compound & space group & system & functional & remark & formation energy [eV/atom] \\
\hline
KLiAuAs & R3m, rhombohedral & - & HSE06 hybrid DFT & doubtful: it includes the strain energy of another functional's geometry & -0.54 \\
CoWP$_{2}$ & P6$_{3}$/mmc, hexagonal & - & PET-OMat-S (machine-learned potential) & - & -0.51 \\
Co6BGa2 & P-62m & spins ferromagnetic & DFT (PBEsol) & - & -0.15 \\
Cs$_{2}$GeF$_{2}$Br$_{2}$Cl$_{2}$ & Fmmm, orthorhombic & - & BLYP & doubtful: it includes the strain energy of another functional's geometry & -1.85 \\